Calculated properties

Within r2SCAN+rVV10, the I4mm BaSrTi2O6 (100) [perovskite (110)]/F-43m AlSb (110) interface is found to have a work of separation (WoS) of 1.21 J/m², a shortest distance across the interface of 1.76 Å and an interface dipole potential step ΔV of -0.85 eV.